Calculated properties

Task: estimate the TASK on r2SCAN geometries result for the P63mc phase of GaN incorporating 1.2×10²¹ Mn atoms per cm³ in place of 2.78% of its Ga atoms (ordered doping, neutral 3m-symmetry centers, lattice parameters constrained to undoped r2SCAN values, excluding spin-orbit coupling) (remark: not checked against measurements; one dopant per cell can't show mixed charge states).
Answer: number of itinerant carriers in the host bands per dopant 0.00

Task: estimate the DFT-r2SCAN result for beryllium on the nickel site (Be_Ni) in NiSi (Pnma, No. 62) (remark: not checked against measurements).
Answer: dissolution energy of Be with elemental bulk Be and Ni as reference states 2.00 eV

Q: What does CCSD(T) with measured sublimation enthalpies give for the reaction Ru(EtCp)(dmpd)(g) + 9 CH3OH(g) → Ru(s) + 9 CO(g) + 14 CH4(g) (dmpd: 2,4-dimethylpentadienyl)?
A: The enthalpy change of the reaction at 298 K is -3.79 eV.

Task: estimate the LAK on r2SCAN+rVV10 geometries result for substitutionally doped 2H-MoTe₂ (P63/mmc, F on Te, site fraction 6.25%, N_F = 1.6×10²¹ cm⁻³) (bulk layered crystal, periodic neutral dopants, undoped r2SCAN+rVV10 lattice, site symmetry 3m, no SOC) (remark: not checked against measurements; another form is close in energy, and other methods may prefer it).
Answer: K conduction valley energy referenced to the CBM in the undoped host 0.172 eV and energy depth of the K valence valley under the valence band edge, undoped host 0.025 eV

Task: estimate the binary-encounter-Bethe (BEB) theory on G0W0 levels//ωB97X-D3(BJ) result for gaseous MoO2I2 (name: diiododioxomolybdenum) (remark: not checked against measurements).
Answer: total EI cross section (100 eV) 16.5 Å², total EI cross section (200 eV) 12.9 Å², total EI cross section (500 eV) 7.52 Å² and total EI cross section (1000 eV) 4.55 Å²

Q: What does DFT-HSE06 give for interstitial C in PbZrO3 (Pbam) (with the pure elements as reservoirs) (remark: a lower state may be missing; not checked against measurements)?
A: The formation energy (E_F = E_g/2) is 1.86 eV, the equilibrium charge state for a mid-gap Fermi level is 4 e, the formation energy in the +4 charge state with the Fermi level at the valence band maximum is -5.99 eV and the formation energy in the -2 charge state with the Fermi level at the valence band maximum is 9.48 eV.

Task: estimate the r2SCAN+rVV10 result for the band of the antisymmetric C-H stretch of CH3 bonded to N (mixed with the C-H stretch of CH3 bonded to Si; the lower in wavenumber of 2 such; 2 modes per cell) at the reacting site after the step SiMe3(NMe2) → SiMe3* + NMe2* on bare beta-Ga₂O₃ (010) (1.4 nm² surface cell) (remark: such values missed their lab check in r2SCAN+rVV10; the product may have lower forms).
Answer: lowest harmonic frequency in the band 3053 cm⁻¹ and harmonic wavenumber of the highest mode in the band 3069 cm⁻¹

Task: estimate the DFT-r2SCAN result for interstitial C next to interstitial C in C (Fd-3m) (charge -1, C1 symmetry, local vibrational mode: the 9th highest of 9 found about its light atoms, mostly of atoms other than the defect's C and C).
Answer: change in harmonic wavenumber when both of the defect's carbon-12 atoms are replaced by carbon-13 -2.1 cm⁻¹

Q: What does ωB97M-V/SMD//B3LYP-D4 give for the third intermediate in the aqueous cleavage of the Si-Ge bond of SiH2(GeH3)-GeH3 (a cluster model of SiGe) by F⁻ with NH4⁺ (3 further explicit waters, etchant at 1 mol/L, its parts already together, associative path; at this point: with the bond broken and a new group on the center)?
A: The partial charge on the central Si from IAO population analysis is 0.93 e and the intrinsic atomic orbital (IAO) charge of the departing germanium is -0.41 e.

Task: estimate the r2SCAN molecular dynamics result for a recoiling Te atom in Sb2Te3 (tetradymite structure, bonded to 3 Sb, 140-atom cell at 0 K, at r2SCAN+rVV10's lattice, kicked about 3° off [000-1], 121° from pointing at a bonded neighbour, on a line that passes 2.2 Å from the Sb atom 4.8 Å ahead, one trajectory after a recoil of 10.9 eV) (remark: an atom ends near the limit at which its site counts as vacant).
Answer: final number of antimony vacancies (V_Sb) 0.00 and final number of tellurium vacancies (V_Te) 0.00

Task: estimate the rev-vdW-DF2 result for the Al(CH₃)₂ adsorbate on the Al₃Sc(111) slab with mixed Al–Sc termination and a pre-existing Cl adlayer of 8.6 atoms/nm² (supercell area of 1.16 nm²) (remark: this method missed its lab check on clean surfaces; the layer rearranges into a higher form than its reference, and a lower one may exist; it binds differently on the clean surface).
Answer: shift in adsorption energy vs. the clean surface (positive if weaker) 0.18 eV

Q: What does ωB97M-V//ωB97X-D3(BJ) give for the gas-phase ion-pair formation e⁻ + Ti(NH2)(NMe2) → Ti(NH2)⁻ + NMe2⁺ (rearranged) + e⁻ (remark: not checked against measurements; a structure keeps a stray imaginary mode)?
A: The thermochemical threshold E_th(0 K) is 8.50 eV.